Crystal, Symmetry, Case, Theory, Remark, Result
rhombohedral LaScH4, "R-3m, #166", "neutral missing scandium atom (v_{Sc}), 24-atom cell", PBE, -, average outward displacement of the defect's nearest neighbors 0.295 Å; greatest distance moved by any host atom 0.339 Å
Li2RhPtGa4, R-3m, "neutral C interstitial, 32-atom cell, from the pure elements", PET-OMat-S (machine-learned potential), -, ΔEf 3.1 eV
(11-20)-oriented rhombohedral TlBiSeTe surface, "R3m, #160", 4.3 Å film, LDA, -, γ_surf 0.4 J m-2
(110)-oriented rock-salt indium(III) nitride surface, "Fm-3m, #225", 8.2 Å film, PBEsol, -, mean nearest-neighbor separation 2.257 Å; z_max − z_min of the slab's atomic positions 6.503 Å; shortest nearest-neighbor distance 2.203 Å
HfZr2TiN4, P2/m, "Cl substituting for N (next to 2 Hf, 1 Ti and 3 Zr), 1 in 16", optB88-vdW, -, DOS near EF (about ±0.4 eV) 0.363 states/eV per atom
rhombohedral Al2NP, "R3m, #160", -, r2SCAN+rVV10, -, VRH shear modulus G 66.09 GPa; E_VRH 168.2 GPa; c11 213.8 GPa; c12 70.98 GPa; c13 62.13 GPa
trigonal Ti2NbAlC2, "P3m1, #156", "neutral missing niobium atom (v_{Nb}) (3-fold site), 48-atom cell", r2SCAN, "doubtful: the average over energy may be far from the value at the Fermi level itself, and can even change the other way", DOS near EF (about ±0.4 eV) 0.350 states/eV per atom
rhombohedral ordered Ga0.5Al1.5O3, "R-3, #148", "substitutional germanium impurity at the gallium site (Ge_{Ga}), 1 in 4", PBE, -, unit cell dimension a 4.954 Å; c-axis lattice parameter 13.73 Å; average bond length at the dopant site (6 nearest neighbors) 2.090 Å; atomic volume change ΔΩ/Ω0 1.339 %